According to r2SCAN+rVV10, the band of the Mo-O stretch of O bonded to Mo and Si (mixed with the Si-O stretch of O bonded to Mo and Si; one mode per cell) at the reacting site after the step O-MoCl4* + AlMe3 → O-MoMeCl3* + AlMe2Cl (earlier: MoCl5 binds at O-H and loses Cl as HCl) on α-cristobalite SiO₂(101) with a single-silanol density of 4.9 nm⁻² (computational cell 1.6 nm² in area) (remark: such values missed their lab check in r2SCAN+rVV10; the product may have lower forms) has a harmonic wavenumber of 981 cm-1 and a harmonic wavenumber with D in place of H of 982 cm-1.
At the r2SCAN+rVV10 level, the band of the bend of CH bonded to two C and Ru (mixed with the C-C stretch of CH bonded to two C and Ru; the highest in wavenumber of 6 such; 2 modes per cell) at the reacting site after the step Si-H* + RuCp2 → Si-Ru(C5H5)* + CpH on Si(100)-(2×1), with one H on each dimer atom (1.2 nm² cell) (remark: the product may have lower forms) shows a harmonic wavenumber (intensity-weighted mean) of 1431 cm-1 and a harmonic wavenumber with D in place of H of 1308 cm-1.
At the r2SCAN+rVV10 level, the band of the skeletal bend at N bonded to two C, Ge and Hf (mixed with the Ge-N stretch of N bonded to two C, Ge and Hf; skeletal bend at Hf bonded to two Ge and three N; one mode per cell) at the reacting site after the step Hf(NMe2)4 → Hf(NMe2)3* + NMe2* on clean Ge(100)-p(2×2) with buckled dimers (computational cell 1.3 nm² in area) (remark: the product may have lower forms) shows a harmonic wavenumber of 460 cm-1 and a harmonic wavenumber with D in place of H of 407 cm-1.
At the DFT (PBEsol) level, the band of the C-C stretch of CH bonded to two C and Ru (mixed with the bend of CH bonded to two C and two Ru; bend of CH bonded to two C and Ru; the 2nd highest in wavenumber of 3 such; one mode per cell) at the reacting site after the step RuCp2 → C10H9Ru* + H* (RuCp2 dissociates at a C-H bond of a ring) on Ru(0001) covered by a quarter monolayer of hcp-hollow O in a (2×2) structure (computational cell 1.0 nm² in area) (remark: such values missed their lab check in r2SCAN+rVV10; the product may have lower forms) shows a harmonic wavenumber of 1296 cm-1.
At the DFT (r2SCAN) level, a complex of Si substituting for Al and Si substituting for Al in wurtzite aluminum nitride (P6₃mc) (charge 0, C1 but nearly Cs symmetry, local vibrational mode: the 2nd highest of 2, mostly of atoms other than the defect's Si and Si, in a phonon gap) (remark: its lab check passed, but had no case like this) shows a harmonic wavenumber of 606 cm-1 and a harmonic wavenumber (³⁰Si in place of ²⁸Si at both of the defect's Si) of 605 cm-1.
At the rev-vdW-DF2 level, the band of the bend of NH bonded to C and two Co (the 3rd highest in wavenumber of 3 such; one mode per cell) at the reacting site after the step aniline → NHPh* + H* (aniline dissociates at a bond to H) on clean Co(0001) (computational cell 0.8 nm² in area) (remark: such values missed their lab check in r2SCAN+rVV10; the product may have lower forms) shows a harmonic wavenumber of 636 cm-1.
According to rev-vdW-DF2, the band of the C-H stretch of CH3 bonded to Si (one mode per cell) at the reacting site after the step SiMe3Cl → SiMe3* + Cl* on adsorbate-free (-111) face of monoclinic-phase HfO₂ (computational cell 1.3 nm² in area) (remark: such values missed their lab check in r2SCAN+rVV10; the product may have lower forms) has a harmonic wavenumber of 2976 cm-1.
According to DFT (PBEsol), the band of the Si-N stretch of NH2 bonded to Si (3 modes per cell) at the reacting site before the step N-H* + Si(nPr)Cl3 → N-Si(nPr)Cl2* + HCl on β-Si₃N₄(0001) with surface densities of 6.0 nm⁻² for NH₂ and 6.0 nm⁻² for NH (computational cell 1.5 nm² in area) (remark: such values missed their lab check in r2SCAN+rVV10) has a harmonic wavenumber (intensity-weighted mean) of 818 cm-1.
At the DFT (PBEsol) level, the band of the La-O stretch of OH bonded to two La and Mo (mixed with the antisymmetric La-O stretch of O bonded to three La and Mo; one mode per cell) at the reacting site after the step O-H* + MoO2Cl2 → O-MoO2Cl* + HCl on hydroxylated hexagonal La2O3(0001), with 10.0 OH per nm² (1.2 nm² cell) (remark: such values missed their lab check in r2SCAN+rVV10; one of several forms of this termination; the product may have lower forms) shows a harmonic wavenumber of 384 cm-1.
According to DFT (PBEsol), the band of the bend of OH bonded to two Al (the 3rd highest in wavenumber of 3 such; 4 modes per cell) at the reacting site after the step O-H* + O-MoF5* → (O)2MoF4* + HF (earlier: MoF6 binds at O-H and loses F as HF) on hydroxylated α-Al2O3(0001), with 15.3 bridging OH per nm² (1.4 nm² cell) (remark: such values missed their lab check in r2SCAN+rVV10; the product may have lower forms) has a harmonic wavenumber (intensity-weighted mean) of 802 cm-1.
At the rev-vdW-DF2 level, the band of the O-H stretch of weakly hydrogen-bonded OH bonded to Ga and W (one mode per cell) at the reacting site after the step O-WF5* + H2O → O-WF4(OH)* + HF (earlier: WF6 binds at O-H and loses F as HF) on amorphous InGaZnO4 with 6.9 OH per nm² (1.2 nm² cell) (remark: such values missed their lab check in r2SCAN+rVV10; one small patch, and a learned potential made the glass; the product may have lower forms) shows a harmonic wavenumber of 3534 cm-1.
According to HSE06 at r2SCAN's lattice, a complex of Si substituting for Al and Si substituting for Al in B3 aluminum arsenide (charge 0, Cs symmetry, local vibrational mode: the 2nd highest of 6 found about its light atoms, in a phonon gap) (remark: its lab check passed, but had no case like this; the defect has a further local mode, which wasn't calculated) has a harmonic wavenumber (64-site cell, one k-point) of 324 cm-1.